Crystal	Space group	Theory	Volume [Å³ per atom]
intermetallic FeCoNi	P3m1	DFT-PBEsol	10.6